First-principles data

Task: estimate the harmonic transition-state theory on RPBE//rev-vdW-DF2 result for dissociation of adsorbed Mo(cyclo[CCHCHCHCH])(CO)2(NO) into Mo(CO)2(NO)* and cyclo[CCHCHCHCH]* on Mo(111) (remark: the barrier may be far too high, as the path may not begin at the reactant's lowest pose; no saddle was found on the path).
Answer: log10 of the forward rate constant in s⁻¹ (200 °C) 10.7, log10 of the forward rate constant in s⁻¹ (300 °C) 11.5, log10 of the forward rate constant in s⁻¹ (400 °C) 12.1 and log10 of the backward rate constant in s⁻¹ (300 °C, per site at unit coverages) 4.2

Q: What does harmonic transition-state theory on r2SCAN+rVV10//rev-vdW-DF2 give for CHOH* → CH* + OH* on Al-terminated Al3Ta(110) (remark: the same calculation in rev-vdW-DF2 missed its lab check on barriers)?
A: The log10 of the forward rate constant in s⁻¹ (200 °C) is 12.6, the log10 of the forward rate constant in s⁻¹ (300 °C) is 12.7, the log10 of the forward rate constant in s⁻¹ (400 °C) is 12.8 and the log10 of the backward rate constant in s⁻¹ (300 °C, per site at unit coverages) is -4.0.

Q: What does harmonic transition-state theory on RPBE//rev-vdW-DF2 give for the reaction SiClOCH(CH2N(CH3)2)(CH3)* → SiOCH(CH2N(CH3)2)(CH3)* + Cl* on Ni/Si-terminated NiSi(111)?
A: The log10 of the forward rate constant in s⁻¹ (200 °C) is 6.9, the log10 of the forward rate constant in s⁻¹ (300 °C) is 8.0, the log10 of the forward rate constant in s⁻¹ (400 °C) is 8.7 and the log10 of the backward rate constant in s⁻¹ (300 °C, per site at unit coverages) is 1.2.

Task: estimate the harmonic transition-state theory on optB88-vdW//rev-vdW-DF2 result for the surface reaction CC(O)O_ads → CO2_ads + C_ads over Cu(111) (remark: the same calculation in rev-vdW-DF2 missed its lab check on barriers).
Answer: log10 of the forward rate constant in s⁻¹ (200 °C) 5.7, log10 of the forward rate constant in s⁻¹ (300 °C) 7.1, log10 of the forward rate constant in s⁻¹ (400 °C) 8.1 and log10 of the backward rate constant in s⁻¹ (300 °C, per site at unit coverages) 8.6

Task: estimate the harmonic transition-state theory on RPBE//rev-vdW-DF2 result for the AlBrCl3* → AlCl3* + Br* step on the Al-terminated γ-TiAl(110) slab.
Answer: log10 of the forward rate constant in s⁻¹ (200 °C) 5.2, log10 of the forward rate constant in s⁻¹ (300 °C) 6.5, log10 of the forward rate constant in s⁻¹ (400 °C) 7.4 and log10 of the backward rate constant in s⁻¹ (300 °C, per site at unit coverages) 2.1

Q: What does harmonic transition-state theory on rev-vdW-DF2 give for the cleavage of adsorbed H2O into adsorbed OH and one H adatom on the Si-terminated (021) face of TiSi2 in the C49 structure (lattice constants ordered a < c < b) (remark: this method missed its lab check on barriers; the surface itself rearranges)?
A: The log10 of the forward rate constant in s⁻¹ (200 °C) is 11.3, the log10 of the forward rate constant in s⁻¹ (300 °C) is 11.3, the log10 of the forward rate constant in s⁻¹ (400 °C) is 11.4, the log10 of the backward rate constant in s⁻¹ (300 °C, per site at unit coverages) is -0.2 and the log10 of the reaction probability per collision from the gas (300 °C) is -0.9.

Q: What does harmonic transition-state theory on optB88-vdW//rev-vdW-DF2 give for the reaction PF3* → PF2* + F* on Al/Rh-terminated RhAl(110) (remark: the same calculation in rev-vdW-DF2 missed its lab check on barriers)?
A: The log10 of the forward rate constant in s⁻¹ (200 °C) is 4.6, the log10 of the forward rate constant in s⁻¹ (300 °C) is 6.1, the log10 of the forward rate constant in s⁻¹ (400 °C) is 7.2, the log10 of the backward rate constant in s⁻¹ (300 °C, per site at unit coverages) is 3.3 and the log10 of the reaction probability per collision from the gas (300 °C) is 0.0.

Q: What does harmonic transition-state theory on optB88-vdW//rev-vdW-DF2 give for the surface reaction SiHF(a) → SiH(a) + F(a) on the Si termination of hexagonal MoSi2(10-11) (remark: the same calculation in rev-vdW-DF2 missed its lab check on barriers)?
A: The log10 of the forward rate constant in s⁻¹ (200 °C) is 7.7, the log10 of the forward rate constant in s⁻¹ (300 °C) is 8.5, the log10 of the forward rate constant in s⁻¹ (400 °C) is 9.0 and the log10 of the backward rate constant in s⁻¹ (300 °C, per site at unit coverages) is 7.7.

Task: estimate the harmonic transition-state theory on rev-vdW-DF2 result for the reaction Ir(acac)(CO)2* → Ir(CH3C(O)CC(CH3)O)(CO)2* + H* on Ir(111) precovered with 6.2 CH3 per nm² (1.61 nm² cell, acac: acetylacetonate) (remark: this method missed its lab check on clean surfaces' barriers; the barrier may be too high, as the path starts above the reactants' lowest state; may be too fast, as any rise to the separated fragments isn't counted).
Answer: log10 of the forward rate constant in s⁻¹ (200 °C) -6.1, log10 of the forward rate constant in s⁻¹ (300 °C) -2.9, log10 of the forward rate constant in s⁻¹ (400 °C) -0.7 and log10 of the reaction probability per collision from the gas (300 °C, if the layer doesn't block it) -8.2

Q: What does harmonic transition-state theory on RPBE//rev-vdW-DF2 give for the elementary step WOCl3* + * → WOCl2* + Cl* on tetragonal WSi2(112) with Si termination (remark: the surface itself rearranges)?
A: The log10 of the forward rate constant in s⁻¹ (200 °C) is 12.4, the log10 of the forward rate constant in s⁻¹ (300 °C) is 12.5 and the log10 of the forward rate constant in s⁻¹ (400 °C) is 12.6.

Q: What does harmonic transition-state theory on RPBE//rev-vdW-DF2 give for CHCHCCH* + O* → CHCCHC* + OH* on Ru(10-15)?
A: The log10 of the forward rate constant in s⁻¹ (200 °C, per site at unit coverages) is 0.0, the log10 of the forward rate constant in s⁻¹ (300 °C, per site at unit coverages) is 2.3, the log10 of the forward rate constant in s⁻¹ (400 °C, per site at unit coverages) is 3.9 and the log10 of the backward rate constant in s⁻¹ (300 °C, per site at unit coverages) is 3.2.

Task: estimate the harmonic transition-state theory on optB88-vdW//rev-vdW-DF2 result for Al(C2H5)3* → Al(C2H5)2* + C2H5* on Al-terminated θ-CuAl2(001) with 21.9 preadsorbed Cu atoms per nm² (1.46 nm² of surface per periodic cell) (remark: the same calculation in rev-vdW-DF2 missed its lab check on clean surfaces' barriers; the surface itself rearranges; the layer rearranges into a lower form than its reference; an adsorbed state may be short-lived; the layer has a lower arrangement that the search missed; counts from the reactant's rearranged layer; the layer is metastable; may be too fast, as any rise to the separated fragments isn't counted).
Answer: log10 of the forward rate constant in s⁻¹ (200 °C) 10.3, log10 of the forward rate constant in s⁻¹ (300 °C) 10.9 and log10 of the forward rate constant in s⁻¹ (400 °C) 11.3

Q: What does harmonic transition-state theory on RPBE//rev-vdW-DF2 give for Ta(CH3)2Cl* dissociation to Ta(CH3)2* + Cl* over ε-TaN(10-11) with N termination?
A: The log10 of the forward rate constant in s⁻¹ (200 °C) is 10.8, the log10 of the forward rate constant in s⁻¹ (300 °C) is 11.2, the log10 of the forward rate constant in s⁻¹ (400 °C) is 11.5 and the log10 of the backward rate constant in s⁻¹ (300 °C, per site at unit coverages) is 6.2.

Task: estimate the harmonic transition-state theory on RPBE//rev-vdW-DF2 result for decomposition of surface-bound SiH3N(CH3)2 to N(CH3)2* and SiH3* on Ru/Si-terminated CsCl-type RuSi (110) (remark: the saddle has no imaginary mode on a rigid slab; it probably has a faster way to split).
Answer: log10 of the forward rate constant in s⁻¹ (200 °C) 2.0, log10 of the forward rate constant in s⁻¹ (300 °C) 4.0, log10 of the forward rate constant in s⁻¹ (400 °C) 5.4, log10 of the backward rate constant in s⁻¹ (300 °C, per site at unit coverages) 8.7 and log10 of the reaction probability per collision from the gas (300 °C) -7.5

Task: estimate the harmonic transition-state theory on optB88-vdW//rev-vdW-DF2 result for AlH2(CH3)(ads) → AlH(CH3)(ads) + H(ads) on IrAl(110) with mixed Al/Ir termination (remark: the same calculation in rev-vdW-DF2 missed its lab check on barriers; a bond is so stretched that an adsorbate may be little more than its pieces).
Answer: log10 of the forward rate constant in s⁻¹ (200 °C) 12.2, log10 of the forward rate constant in s⁻¹ (300 °C) 12.4, log10 of the forward rate constant in s⁻¹ (400 °C) 12.6 and log10 of the backward rate constant in s⁻¹ (300 °C, per site at unit coverages) 9.8

Task: estimate the harmonic transition-state theory on optB88-vdW//rev-vdW-DF2 result for the reaction AlH(N(CH3)2)2* → AlH(N(CH3)2)* + N(CH3)2* on Al-terminated Al3Ti(110) (remark: the same calculation in rev-vdW-DF2 missed its lab check on barriers).
Answer: log10 of the forward rate constant in s⁻¹ (200 °C) 3.5, log10 of the forward rate constant in s⁻¹ (300 °C) 5.4, log10 of the forward rate constant in s⁻¹ (400 °C) 6.6, log10 of the backward rate constant in s⁻¹ (300 °C, per site at unit coverages) 6.3 and log10 of the reaction probability per collision from the gas (300 °C) 0.0

Q: What does harmonic transition-state theory on rev-vdW-DF2 give for the IrSi(011) surface reaction cyclo[CH(SiH)CHCHCHCH]* → cyclo[CH(Si)CHCHCHCH]* + H* (silicon termination, unit cell with b < a < c) (remark: this method missed its lab check on barriers)?
A: The log10 of the forward rate constant in s⁻¹ (200 °C) is 10.5, the log10 of the forward rate constant in s⁻¹ (300 °C) is 11.0, the log10 of the forward rate constant in s⁻¹ (400 °C) is 11.4 and the log10 of the backward rate constant in s⁻¹ (300 °C, per site at unit coverages) is 12.1.

Q: What does harmonic transition-state theory on r2SCAN+rVV10//rev-vdW-DF2 give for CHCHCH(ads) → CHCHC(ads) + H(ads) on HfN(100) with mixed Hf/N termination (remark: the same calculation in rev-vdW-DF2 missed its lab check on barriers; the program warned about an electronic state; a much lower path may exist)?
A: The log10 of the forward rate constant in s⁻¹ (200 °C) is -3.9, the log10 of the forward rate constant in s⁻¹ (300 °C) is -1.0, the log10 of the forward rate constant in s⁻¹ (400 °C) is 1.1 and the log10 of the backward rate constant in s⁻¹ (300 °C, per site at unit coverages) is 3.4.

Task: estimate the harmonic transition-state theory on r2SCAN+rVV10//rev-vdW-DF2 result for *SiCl3I → *SiCl3 + *I on NiSi2(111) (Si-terminated) (remark: the same calculation in rev-vdW-DF2 missed its lab check on barriers).
Answer: log10 of the forward rate constant in s⁻¹ (200 °C) 6.8, log10 of the forward rate constant in s⁻¹ (300 °C) 7.8, log10 of the forward rate constant in s⁻¹ (400 °C) 8.5, log10 of the backward rate constant in s⁻¹ (300 °C, per site at unit coverages) -4.1 and log10 of the reaction probability per collision from the gas (300 °C) -4.9

Task: estimate the harmonic transition-state theory on rev-vdW-DF2 result for the reaction CH3NC* + O* → CH2NC* + OH* on Ni(111) (remark: this method missed its lab check on barriers).
Answer: log10 of the forward rate constant in s⁻¹ (200 °C, per site at unit coverages) 0.8, log10 of the forward rate constant in s⁻¹ (300 °C, per site at unit coverages) 2.7, log10 of the forward rate constant in s⁻¹ (400 °C, per site at unit coverages) 4.0 and log10 of the backward rate constant in s⁻¹ (300 °C, per site at unit coverages) 8.3

Task: estimate the harmonic transition-state theory on optB88-vdW//rev-vdW-DF2 result for *AlHCl2 → *AlHCl + *Cl on RuAl(100) (Al-terminated) (remark: the same calculation in rev-vdW-DF2 missed its lab check on barriers).
Answer: log10 of the forward rate constant in s⁻¹ (200 °C) 7.0, log10 of the forward rate constant in s⁻¹ (300 °C) 8.0, log10 of the forward rate constant in s⁻¹ (400 °C) 8.8, log10 of the backward rate constant in s⁻¹ (300 °C, per site at unit coverages) 10.0 and log10 of the reaction probability per collision from the gas (300 °C) 0.0

Q: What does harmonic transition-state theory on RPBE//rev-vdW-DF2 give for the reaction CH3O* → CH3* + O* on Si-terminated PtSi(011) (axes b < a < c)?
A: The log10 of the forward rate constant in s⁻¹ (200 °C) is -10.2, the log10 of the forward rate constant in s⁻¹ (300 °C) is -6.2 and the log10 of the forward rate constant in s⁻¹ (400 °C) is -3.5.

Q: What does harmonic transition-state theory on r2SCAN+rVV10//rev-vdW-DF2 give for the dissociation of Mo(HCl)NCl4* into MoNCl4* and HCl* on Mo/N-terminated β-Mo2N(001) (remark: the same calculation in rev-vdW-DF2 missed its lab check on barriers; only an estimate, as no saddle converged)?
A: The log10 of the forward rate constant in s⁻¹ (200 °C) is 9.6, the log10 of the forward rate constant in s⁻¹ (300 °C) is 10.2, the log10 of the forward rate constant in s⁻¹ (400 °C) is 10.7 and the log10 of the backward rate constant in s⁻¹ (300 °C, per site at unit coverages) is 6.7.

Task: estimate the harmonic transition-state theory on RPBE//rev-vdW-DF2 result for the reaction Rh(Cp)* → Rh* + (Cp)* on Rh(111) precovered with 7.9 CO per nm² (1.01 nm² cell) (remark: a lower path may have been missed; DFT didn't follow the whole path).
Answer: log10 of the forward rate constant in s⁻¹ (200 °C) -18.4, log10 of the forward rate constant in s⁻¹ (300 °C) -13.2, log10 of the forward rate constant in s⁻¹ (400 °C) -9.6 and log10 of the backward rate constant in s⁻¹ (300 °C, per site at unit coverages) 2.7